Ge, S on a lattice site (S_Ge), tetrahedral Td configuration in the +1 charge state, lattice fixed at experimental values by r2SCAN (remark: the cell may be too small) → mean distance from S to 4 Ge neighbours (for the defect's S, 64-site cell, one k-point) 2.519 Å, net spin moment 1 μB